Calculated properties

compound & system & method & remark & alloy formation energy referenced to the corresponding SnGeSe$_{2}$ and SnPbSe$_{2}$ sheets [meV per atom] \\
\hline
Sn$_{4}$PbGe$_{3}$Se$_{8}$ & two-dimensional (2D) nanosheet & DFT-LDA & doubtful & -1.729 \\